crystal, space group, case, method, calculated band-gap energy [eV]
PbGeCl2I2, P-1, on the lattice of SnPbCl2I2, DD-PBE0, 3.56